{"compound": "HfSeTe", "space_group": "P3m1, no. 156", "system": "nanosheet, 2L", "method": "vdW-DF2", "calculated band gap [eV]": 0.00}